Computed values

compound; symmetry; case; theory; remark; result; expt.
InAl4Sb5; No. 8; Cd atom occupying an Al lattice site (Cd(Al)) (site 3 of 4), substituted fraction x = 1/12; GGA-PBEsol; doubtful; substitutional energy 0.52 eV; -
4H-Ag(0001) surface; No. 194; 11.7 Å thin film; SCC-DFTB (tight binding); -; specific surface energy 1.08 J m⁻²; Ag (phase not stated): mean surface energy = 1.12 J/m² (at melting point)
CdGeI4; Pm; sheet, 1 layer; PBE+D3(BJ); -; "⟨dNN⟩ 3.004 Å; separation of the outermost nuclei along the surface normal 3.525 Å; cell parameter a 4.233 Å; unit-cell edge length b 7.304 Å"; -
KNa2Nb3S9; No. 156; -; GGA-PBE; -; V/N 23.8 A^3/atom; -
GeSi3C3Sn; No. 156; Ga atom occupying a Ge lattice site (Ga(Ge)), substituted fraction x = 1/4; LDA; -; "cell parameter a 3.318 Å; length of lattice vector c 11.47 Å; average bond length at the dopant site (4 nearest neighbors) 2.292 Å; relative change in volume per atom -0.654 %"; -
Hf3CN2(10-10) surface; No. 164; 11.2 Å thin film; GGA-PBE; -; work function φ 3.76 eV; -
MoP; P3m1; Te substituting for P, under -0.8% of biaxial strain in the (0001) plane, 1 in 18; GGA-PBE; -; electronic density of states near the Fermi level (within about 0.4 eV) 0.387 states/eV per atom; -
CaCu5-type LaCu5; -; Sr atom occupying a La lattice site (Sr(La)), substituted fraction x = 1/6; GGA-PBE; -; "cell parameter a 5.218 Å; length of lattice vector c 4.125 Å; average bond length at the dopant site (18 nearest neighbors) 3.239 Å; relative change in volume per atom 0.289 %"; -
HfTiS4(010) surface; No. 65; 8.4 Å thin film; HSE; -; ionization potential (IP) 6.81 eV; -
Mg2SnO4; No. 55; -; rigid-ion Morse (force field); -; V/N 11.2 A^3/atom; -
Mg2Zn2SnSiO8; No. 44; -; GGA-PBEsol; -; formation energy per atom -2.13 eV per atom; -
Cu3Se2(100) surface; No. 113; 6.2 Å thin film; GGA-PBEsol; -; specific surface energy 1.15 J m⁻²; -
ZnSiO3(100) surface; No. 12; 11.8 Å thin film; GGA-PBE; -; specific surface energy 1.58 J m⁻²; -
CSi5; No. 12; -; LDA; -; V/N 16.0 A^3/atom; -
InAlBi2; R-3m; (11-20) surface, 6.4 Å film; PET-MAD-S 1.6 (machine-learned potential); -; specific surface energy 0.38 J m⁻²; -
HfVO4(100) surface; No. 4; 9.6 Å thin film; GGA-PBEsol; -; specific surface energy 1.28 J m⁻²; -
wurtzite AlP(11-20) surface; -; 9.7 Å thin film; PBE0@PBE; -; calculated minimum direct band gap 3.312 eV; bulk AlP (zincblende, F-43m): smallest direct gap = 3.63 eV (4 K, optical)
Co(111) surface; No. 225; 8.0 Å thin film; WC; -; net spin moment 1.66 μB/atom; -
Sc2AlInN4; No. 25; -; GGA-PBE; -; formation energy per atom -1.06 eV per atom; -
B1 AlN(001) surface; -; 8.1 Å thin film; PBEsol+D3; -; ionization potential (IP) 5.00 eV; AlN (P63mc): ionisation energy = 9.5 eV (air-exposed epitaxial film, unchanged after sputter and anneal, synchrotron ARUPS)
W2Mo3S3Se7; No. 8; 2D sheet, 1L; r2SCAN+D3(BJ); -; "⟨dNN⟩ 2.466 Å; separation of the outermost nuclei along the surface normal 3.434 Å; cell parameter a 3.263 Å; unit-cell edge length b 28.22 Å"; -
PtAl2(100) surface; No. 140; 6.1 Å thin film; PET-MAD-S 1.6 (machine-learned potential); -; specific surface energy 1.65 J m⁻²; -
tellurantimony (Sb2Te3); -; biaxially strained by +3% in the (0001) plane; PBE+D3(BJ); -; "cell parameter a 4.402 Å; length of lattice vector c 28.89 Å"; unstrained Sb2Te3 (R-3m): a = 4.25 Å (hexagonal cell)
Sb2S3; No. 12; -; PBE+D3(BJ); -; formation energy per atom -0.35 eV per atom; Sb2S3 (Pnma): formation enthalpy = -36 kcal/mol (298 K)